(111) face of bare gold, ordered monolayer of the thiol C11H22S (R-SH → RS* + ½ H2, R = undec-10-enyl), 2-molecule cell, 5.49 molecules/nm² by rev-vdW-DF2 (remark: this kind of calculation missed its lab check; without the metal adatoms that real thiolates bind; without the herringbone reconstruction) → monolayer thickness (from the uncoated surface's top atom to the molecules', not counting H) 14.5 Å
bare Ag(111), ordered monolayer of the thiol C12H23F3S (R-SH → RS* + ½ H2, R = 12,12,12-trifluorododecyl), 4.63 molecules per nm², 1 per cell by rev-vdW-DF2 (remark: this kind of calculation missed its lab check; without the metal adatoms that real thiolates bind) → monolayer thickness (from the uncoated surface's top atom to the molecules', not counting H) 15.6 Å
HfO₂(001) (monoclinic, clean surface), ordered monolayer of the phosphonic acid C11H23O3P (R-PO(OH)2 → RPO3H* + H*, R = undec-10-enyl, H* on a surface anion), 2-molecule cell, 2.53 molecules/nm² by rev-vdW-DF2 (remark: this kind of calculation missed its lab check; protons moved, so the layer isn't quite the equation's product; includes a rearrangement of the surface) → monolayer thickness (from the uncoated surface's top atom to the molecules', not counting H) 8.4 Å
bare ZnO(10-10) in the wurtzite structure, ordered monolayer of the thiol C11H24S (R-SH → RS* + H*, R = undecyl, H* on a surface anion), 1-molecule cell, 2.98 molecules/nm² by rev-vdW-DF2 (remark: this kind of calculation missed its lab check) → monolayer thickness (from the uncoated surface's top atom to the molecules', not counting H) 9.4 Å
bare β-Ga₂O₃(010), ordered monolayer of the alcohol C10H5F17O (R-OH → RO* + H*, R = 1H,1H,2H,2H-perfluorodecyl, H* on a surface anion), 1-molecule cell, 1.46 molecules/nm² by rev-vdW-DF2 (remark: this kind of calculation missed its lab check; includes a rearrangement of the surface) → monolayer thickness (from the uncoated surface's top atom to the molecules', not counting H) 6.2 Å
bare tetragonal SrTiO3(001), SrO-ended, ordered monolayer of the phosphonic acid C10H6F17O3P (R-PO(OH)2 → RPO3H* + H*, R = 1H,1H,2H,2H-perfluorodecyl, H* on a surface anion), 1-molecule cell, 1.65 molecules/nm² by rev-vdW-DF2 (remark: this kind of calculation missed its lab check; protons moved, so the layer isn't quite the equation's product) → monolayer thickness (from the uncoated surface's top atom to the molecules', not counting H) 8.7 Å
clean rutile TiO₂ (110) surface, ordered monolayer of the phosphonic acid C7H9O3P (R-PO(OH)2 → RPO3H* + H*, R = benzyl, H* on a surface anion), 2-molecule cell, 3.49 molecules/nm² by rev-vdW-DF2 (remark: this kind of calculation missed its lab check; sensitive to the slab's thickness; protons moved, so the layer isn't quite the equation's product) → monolayer thickness (from the uncoated surface's top atom to the molecules', not counting H) 6.2 Å
bare (100)-oriented TiC surface, ordered monolayer of the carboxylic acid C13H26O2 (R-COOH → RCOO* + ½ H2, R = dodecyl), 1-molecule cell, 3.57 molecules/nm² by rev-vdW-DF2 (remark: this kind of calculation missed its lab check) → monolayer thickness (from the uncoated surface's top atom to the molecules', not counting H) 12.5 Å
bare (10-10)-oriented AlN surface, ordered monolayer of the amine C4H11N (R-NH2 → RNH2*, R = butyl), 1-molecule cell, 3.24 molecules/nm² by rev-vdW-DF2 (remark: this kind of calculation missed its lab check; protons moved, so the layer isn't quite the equation's product) → monolayer thickness (from the uncoated surface's top atom to the molecules', not counting H) 4.4 Å
(110) face of bare tantalum, ordered monolayer of the phosphonic acid C2H7O3P (R-PO(OH)2 → RPO3H* + ½ H2, R = ethyl), 1-molecule cell, 4.35 molecules/nm² by rev-vdW-DF2 (remark: this kind of calculation missed its lab check) → monolayer thickness (from the uncoated surface's top atom to the molecules', not counting H) 5.5 Å
(111) face of bare aluminum, ordered monolayer of the thiol C4H10S (R-SH → RS* + ½ H2, R = butyl), 1-molecule cell, 3.63 molecules/nm² by rev-vdW-DF2 (remark: this kind of calculation missed its lab check) → monolayer thickness (from the uncoated surface's top atom to the molecules', not counting H) 5.5 Å
(111) face of bare palladium, ordered monolayer of the thiol C8H18S (R-SH → RS* + ½ H2, R = octyl), 1-molecule cell, 5.09 molecules/nm² by rev-vdW-DF2 (remark: this kind of calculation missed its lab check; r2SCAN+rVV10's magnetism here may be an artefact) → monolayer thickness (from the uncoated surface's top atom to the molecules', not counting H) 10.7 Å